First-principles data

SnAl6Ag (P4/mmm, #123)
functional: PET-MAD-S 1.6 (machine-learned potential)
lowest zone-center optical phonon frequency (negative if imaginary): 57.47 cm-1

Ag2HgSiSeTe3 (Cm)
functional: DFT-HSE06
calculated energy band gap: 0.87 eV